Calculated properties

Formula	Symmetry	System	Functional	Remark	Result
non-crystalline In–Ga–Zn oxide with [In]:[Ga]:[Zn] = 1:1:2	-	O atom (bonded to 2 In and 2 Zn; 2.50 Å from the defect) at an O vacancy (charge 0; the missing O was bonded to 2 In and 2 Zn; nearest metals Zn at 1.7 Å, In at 2.0 Å, In at 2.1 Å, Zn at 2.4 Å and In at 3.2 Å)	r²SCAN	not checked against measurements; a learned potential made the glass; with the core hole its sign may differ	initial-state O 1s binding-energy shift (relative to its element's mean in the defect-free film) 0.65 eV; initial-state O 1s binding-energy shift (relative to the same atom without the defect) 0.16 eV
oxidation of the Si–Si bond in the silicon cluster model Si(OH)3-SiH3 by HO2⁻ in aqueous solution	-	6 further explicit waters, etchant at 1 mol/L, multistep oxidation	r²SCAN-D4/SMD//B3LYP-D4	this method missed its lab check; the change with temperature is unreliable	log10 of the Eyring rate per bond in s⁻¹ (80 °C, 1 mol/L of etchant) 7.9
bare C54-TiSi2(001) versus amorphous SiO2 with 4.1 OH per nm²	-	initial uptake of MoOCl4 with no inhibitor, precursor at 10 Pa	transition-state theory on rev-vdW-DF2//r²SCAN+rVV10 (no better than guessing on published processes)	this method missed its lab check on sticking probabilities; first steps on ideal surfaces, not a film's selectivity; one patch of a glass that a learned potential made; the slab has a lower form; this approach missed its lab check on selectivity; uptake on TiSi2(001) may be too high	log10 of the uptake rate on TiSi2(001) over that on SiO2 (250 °C) 2.3; log10 of the uptake rate on TiSi2(001) over that on SiO2 (400 °C) 2.9; log10 of the uptake rate on TiSi2(001) over that on SiO2 (550 °C) 3.2
low-density a-InGaZnO4 model with ρ = 5.53 g·cm⁻³	-	O atom (bonded to 1 In, 1 Ga and 1 Zn at 1.82 to 2.15 Å), defect-free, quenched sample 4	r²SCAN with semicore states	such values missed their lab check; a learned potential made the glass	quadrupole coupling C_Q of ¹⁷O 5.86 MHz
non-polar orthorhombic (Pbcn) HfO2 with Sn on 3.12% of the cation sites and uncompensated vacancies on 1.56% of the O sites	-	stress-free, one quasi-random Hf31SnO63 cell	GGA-PBEsol	not checked against measurements	shortest edge of the pseudocubic cell 4.907 Å; middle edge of the pseudocubic cell 5.199 Å; longest edge of the pseudocubic cell 5.708 Å
YNiGa4	Cmcm, orthorhombic	r2SCAN structure, axes a < c < b	r²SCAN	-	ballistic conductance per area (across the (001) plane) 0.515 ×10¹⁵ S/m²; ballistic conductance per area (across the (100) plane) 0.537 ×10¹⁵ S/m²; ballistic conductance per area (across the (010) plane) 0.363 ×10¹⁵ S/m²; ballistic conductance per area (across the (110) plane) 0.526 ×10¹⁵ S/m²; ballistic conductance per area (across the (101) plane) 0.523 ×10¹⁵ S/m²; ballistic conductance per area (across the (011) plane) 0.488 ×10¹⁵ S/m²
amorphous Hf2Si2O5N2	-	reaction Hf-N + H2O → Hf-OH + H-N of one molecule with one Hf-N bond, at one 2.12 Å bond picked as typical, with the attacked Hf bonded to 3 O and 2 N, and the leaving N to 1 Si and 2 Hf at angles of 99° and 135° to the bond	rev-vdW-DF2 on r²SCAN+rVV10 geometries	the same calculation in r2SCAN+rVV10 missed its lab check on reaction energies; a learned potential made the glass; other bonds change too; the search is unsure in glasses with a metal; the attacked bond doesn't fully break	reaction energy (from the free gas and the empty glass, negative if favourable) 0.37 eV
amorphous In-Ga-Zn oxide (In:Ga:Zn = 3:1:2)	-	Zn atom (neighbours O at 1.89, 1.99, 2.02 and 2.06 Å; nearest metal Zn at 2.90 Å), defect-free, quenched sample 1	LAK ΔSCF on r²SCAN geometries	not checked against measurements; a learned potential made the glass	core-level Zn 2p binding-energy shift (relative to its element's mean in the defect-free film) 0.18 eV
indium gallium oxide (amorphous, 3 In per 1 Ga)	-	O atom (bonded to 3 In and 1 Ga; 3.47 Å from the defect) at interstitial H (charge +1; as a hydroxyl; nearest metals Ga at 2.5 Å, In at 2.7 Å, Ga at 2.9 Å, Ga at 3.2 Å and In at 3.2 Å)	r²SCAN	not checked against measurements; a learned potential made the glass; without the cell's charged background, about 0.2 eV higher per unit of positive charge; with the core hole its sign may differ	initial-state O 1s binding-energy shift (relative to its element's mean in the defect-free film) 0.59 eV; initial-state O 1s binding-energy shift (relative to the same atom without the defect) 0.38 eV
aluminum-doped Hf0.5Zr0.5O2, antipolar orthorhombic phase (Pbca), 6.25% of cation sites doped, 1.56% of oxygen sites vacant as compensation	-	clamped to the polar phase's (111) plane at +2% biaxial strain, in its own lowest orientation, one quasi-random Hf15Zr15Al2O63 cell	HSE06 on r²SCAN+rVV10 geometries	not checked against measurements	highest filled level relative to the polar Pca21 film's (aligned at the anions) -0.05 eV; lowest empty level relative to the polar Pca21 film's (aligned at the anions) 0.25 eV
Ag	Fm-3m	Ni on Ag's site at the coherent twin boundary on (111)	PBEsol on r²SCAN geometries	not checked against measurements	segregation energy (on the site nearest the fault plane, negative if bound) 0.026 eV; segregation energy (on the lowest site near the fault, negative if bound) 0.014 eV
TaCl5 adsorption on fluorinated monoclinic HfO2(001), bridging F coverage 7.6 nm⁻²	-	coverage 0.95 per nm², intact	r²SCAN+rVV10	not checked against measurements; one of several forms of this termination; the surface is metastable, as it has a lower form	adsorption energy (negative if bound) -1.86 eV